Formula & Case & Functional & Result \\
\hline
gaseous AlMe2(acac)⁻ & doublet, anion of: (acetylacetonato)dimethylaluminium & ωB97X-D3(BJ) & Al-C distance (center to ligand) 1.994 Å; Al-O distance (center to ligand) 1.797 Å; C-Al-C angle 113 degrees; C-Al-O angle 110 degrees; O-Al-O angle 102 degrees \\
gas-phase reaction Al(CH3CH(CH3)O)(CH3)2 + Si(OH)(NH2)3 → Al(CH3CH(CH3)O)(OSi(NH2)3)(CH3) + CH4 & second reactant: a molecular model of a silanol on nitride; surface modeled: silicon nitride & ωB97X-D3(BJ) & Al-C distance (reacting bond in the first reactant) 1.95 Å; Al-C Mayer bond order (reacting bond in the first reactant) 1.08; Hirshfeld charge on the Al in the first reactant 0.61 e; H-O distance (reacting bond in the second reactant) 0.96 Å; H-O Mayer bond order (reacting bond in the second reactant) 0.94 \\